At the PET-OMat-S (machine-learned potential) level, I3K2Rb (space group #164) shows a ΔEf of -1.60 eV per atom.
According to PET-OMAD-S (machine-learned potential), ScZn2 (space group #164) has a min. optical phonon freq. at Γ (imag. as negative) of 93.85 cm⁻¹.
According to DFT (LDA), In5GaS8 (space group I-4) has an average DOS within approximately ±0.4 eV of the Fermi level of 0.257 states/eV per atom.
At the DFT (PBEsol) level, Br5Cs2MoO (space group #107) (+3% equibiaxial strain in (001), other strain components zero) (remark: without LO-TO splitting) shows a highest optical phonon frequency at Γ of 963 cm⁻¹.
According to hybrid DFT (HSE06), AuSn (space group #11) has an average DOS within approximately ±0.2 eV of the Fermi level of 0.340 states/eV per atom and a mean carrier speed at the Fermi energy of 11.49 10⁵ m/s.
At the DFT (r2SCAN) level, Rb2HfBr4I2 (space group C2/m) (+1.2% uniaxial strain along [010]) shows an E_strain of 0.263 meV per atom and a uniaxial stress (+ tensile, − compressive) of 0.179 GPa.
According to HSEsol, Ge5Sn (space group #44) (ε_biax = +3% in the (010) plane) (remark: doubtful) has a theoretical minimum direct band gap of 0.244 eV.
At the DD-RSH-CAM level, Al2BGaN4 (space group #82) (ε_biax = -3% in the (001) plane) shows a theoretical band gap of 5.24 eV.